First-principles data

r2SCAN+rVV10 predicts that YZnPtGe2 (space group F222) has an electronic DOS in a window of about ±0.4 eV centered on the Fermi energy of 0.194 states/eV per atom.